First-principles data

## CoAsS (cobalt sulfarsenide) (Pca21, #29)
r²SCAN results
calculated band gap: 1.1 eV
experiment: band gap 0.6 eV (cobaltite, 298 K)

## Sr2RuPt3Ge4 (strontium ruthenium platinum germanide) (P-4m2, #115), neutral Pt interstitial (Pt(i)), calculated in a cell of 30 atoms
r²SCAN+D3(BJ) results
density of states within about 0.4 eV of the Fermi level: 0.362 states/eV per atom

## intermetallic MgSc4Ir2Cu (R-3m, #166), neutral Ir-site vacancy (V(Ir)), calculated in a cell of 32 atoms
HSE results
density of states within about 0.4 eV of the Fermi level: 0.521 states/eV per atom

## Hf2SiAsTe2, neutral antisite Hf on the Te sublattice (Hf(Te)) in a sheet, calculated in a cell of 54 atoms
GGA-PBEsol results
remark: doubtful
work function: 4.1 eV

## (001) intermetallic La3Ru2Cu4 surface (C2/m, #12), 8.0 Å slab
TASK results
density of states within about 0.2 eV of the Fermi level: 0.368 states/eV per atom

## Nb4MoCN4 (P3m1)
MS-PBEl results
density of states within about 0.4 eV of the Fermi level: 0.177 states/eV per atom

## Sn8Ge7Si (P1, #1), Al atom occupying a Ge lattice site (Al(Ge)) (site 6 of 7), 1 out of 14
GGA-PBEsol results
density of states within about 0.4 eV of the Fermi level: 0.147 states/eV per atom

## W6Mo3Cr3C7N5 (P1, #1)
vdW-DF2 results
remark: doubtful: it includes the strain energy of another functional's geometry
formation energy: 0.0 eV per atom

## Sc3S4 (scandium sulfide) (P-1, #2), Cl atom occupying a S lattice site (Cl(S)) (4-fold site), 1 out of 16
LDA results
remark: doubtful: it includes the strain energy of another functional's geometry
substitution energy: 0.0 eV

## ZrTi6Sb6 (zirconium titanium antimonide) (P6/mmm, #191), Hf atom occupying a Ti lattice site (Hf(Ti)), 1 out of 12
r²SCAN results
substitution energy: 0.4 eV

## La8As5S3 (R-3m, #166), neutral La interstitial (La(i)), 32-atom supercell, referenced to the pure elements
GGA-PBEsol results
remark: doubtful
formation energy: 3.6 eV

## Au2HgSiSTe2Se (Cm)
HSE results
calculated band gap: 0.9 eV